Calculated properties

1. HfZr3S2Se6 (Pm), +3% uniaxial strain along [010], other dimensions held: PBE+D3(BJ) energy relative to the unstrained cell 7.555 meV/atom, uniaxial stress, positive in tension 3.354 GPa
2. VOF3 (P21/c), ε_biax = -1.5% in the (010) plane: PBE+D3(BJ) energy relative to the unstrained cell 1.461 meV/atom, mean in-plane stress, positive in tension -0.671 GPa
3. HfZr2N3 (Cmcm), ε_biax = -3% in the (001) plane: PET-OMAD-S (machine-learned potential) energy relative to the unstrained cell 45.20 meV/atom, mean in-plane stress, positive in tension -22.19 GPa
4. BaCa3O4 (C2/m), under biaxial strain of -2.25% in the (010) plane, other dimensions fixed: rigid-ion Morse (force field) energy relative to the unstrained cell 11.05 meV/atom, mean in-plane stress, positive in tension -5.507 GPa